- HfSHBr (space group R3m), sheet, 2 layers: MS1 hole effective mass (harmonic mean over directions) 0.603 m₀
- monoclinic La2MnNiO6(010) surface, 5.4 Å film: GGA-PBEsol ionization energy 4.8 eV